Simulation summary

Formula & Symmetry & Theory & Calculated band gap E$_{g}$ [eV] \\
\hline
Ag$_{2}$SiO$_{3}$ & P2$_{1}$2$_{1}$2$_{1}$ & evGW0 & 2.6 \\